Calculated properties

According to phonons at Γ and the response to a field (r2SCAN), α-PbO2-type GeO₂ (temperature: 300, bands: hse06, carriers: electrons, doping: 19) has a static dielectric constant used in AMSET of 13.0 and a ħω_po of 84 meV.
At the r2SCAN level, ZnNi₄O₆ [Cmcm] shows a calculated VBM–CBM gap of 0.0 eV.
According to r2SCAN, Pd₇Zn₈ [Immm] (spin-orbit: if heavy) has an electrical resistivity of a square nanowire 8 nm wide at room temperature (r2SCAN, with any SOC correction) of 13.4 μΩ-cm.
According to PBEsol, a (001)-oriented Sc₃TiN₃ surface [Cm] has a surface energy of 2.0 J m⁻².
At the r2SCAN level, V₂Zn [Fmmm] shows a formation energy from the elements of -0.1 eV/atom.
At the HSE06 level, Sb₃AsO₆ [P2₁3] shows a calculated minimum direct energy gap of 4.95 eV, a calculated band gap with SOC of 4.79 eV, a mass density of 3.34 g/cc and an energy relative to competing phases of 60 meV atom⁻¹.
At the r2SCAN+rVV10 level, PbSe₂ [I4/mcm] shows an average volume per atom of 27 A^3/atom.
At the r2SCAN level, BeSiN₂ [Pmc2₁] shows a lattice contribution to the thermal conductivity along a at room temperature (Boltzmann transport, r2SCAN functional) of 275.09 W m-1 K-1, a κL along b at room temperature (r2SCAN, phonon BTE) of 141.45 W m-1 K-1, a lattice thermal conductivity κL in the c direction at room temperature from the phonon BTE with the r2SCAN functional of 168.35 W m-1 K-1, a r2SCAN BTE mean free path Λ50 at 50% thermal conductivity accumulation at room temperature of 169.4 nm, an isotopically pure average lattice thermal conductivity at room temperature (r2SCAN, BTE) of 206.21 W m-1 K-1 and a proportion of heat-carrying phonon scattering due to four-phonon interactions in an r2SCAN BTE calculation at room temperature of 2.2 %.
At the r2SCAN level, CuAl₄ [Cmmm] shows a bulk modulus K of 93 GPa.
According to r2SCAN+rVV10, RbInBr₂ [Pnma] has a formation energy from the elements of -1.4 eV/atom.
At the r2SCAN level, Au2SnSb [P4/mmm] shows a formation energy from the elements of -0.1 eV/atom.
At the r2SCAN+rVV10 level, Rh₂Sn₃S₃ [R3̄] shows an average volume per atom of 21 A^3/atom.
At the r2SCAN level, a (110)-oriented TiSn₂O₄ surface [P4₂/mbc] shows a surface energy of 0.3 J m⁻².
According to r2SCAN, LiSn₄ [P6̄m2] has a magnetization M of 0.0 μB per atom.
According to G0W0@r2SCAN, chalcopyrite GaAlAs₂ (start: r²SCAN) has a lowest direct r2SCAN+G0W0 bandgap of 2.29 eV and a minimum direct gap minus fundamental gap from G0W0 on top of r2SCAN of 0.00 eV.
According to HSE06, Mg₁₃HgSi₇ [R3] has a calculated VBM–CBM gap of 0.5 eV.
At the r2SCAN level, LiLa₂O₂(AsO₄) [P1̄] shows a mass density of 5.42 g/cc, an energy relative to competing phases of 0 meV atom⁻¹ and a cohesive energy (E_coh) of 5.79 eV/atom.
At the Meep, on r2SCAN+rVV10 with the gap of HSE06 level, LiInAlGeSb [R3m] shows a wire-grid polarizer extinction ratio at 365 nm of 52.5 dB and a transmission of the wire grid at 365 nm of 55 %.
At the r2SCAN+U level, La₂BiFe₃O₉ [P3c1] shows a mass density of 7.22 g/cc and an energy relative to competing phases of 18 meV atom⁻¹.
According to r2SCAN, SrMo₄O₈ [P1̄] has a mass density of 5.48 g/cc, an energy relative to competing phases of 53 meV atom⁻¹ and a cohesive energy (E_coh) of 5.86 eV/atom.
According to r2SCAN+rVV10, TaF₃ [Immm] has a magnetization M of 0.0 μB per atom.
At the HSE06 level, scheelite-type YCrO₄ shows a calculated minimum direct energy gap of 1.91 eV.
According to PBEsol, LuHfZnGa₃Al₁₀ [P4mm] has a mass density of 5.61 g/cc and a DOS at EF of 0.37 per eV per atom.
At the r2SCAN level, Sc₂MgIr₂Sb₂ [R3̄m] shows a formation energy from the elements of -0.8 eV/atom.